Computed values

hybrid DFT (HSE06) run on GdCo2Ge2 (I4/mmm), on the lattice of NpCo2Ge2 (remark: doubtful: the cell isn't fully relaxed) finished: net magnetization = 1.40 Bohr magnetons per atom
DFT (LDA) run on FePd6Cu (P4/mmm) finished: bulk elastic modulus = 219 GPa